Simulation summary

formula; symmetry; method; result
K₂NaBF₆; Fm3̄m; r2SCAN meta-GGA; "ion-clamped dielectric constant 2.07; wavenumber of the softest optical phonon 122 1/cm; highest phonon frequency at Γ with the non-analytical term correction 699 1/cm; reciprocal effective permittivity for polarons (1/ε∞ − 1/ε0) 0.400"
Cs₃Ga₈Pb; I4̄m2; r2SCAN meta-GGA; magnetic moment 0.00 μB per atom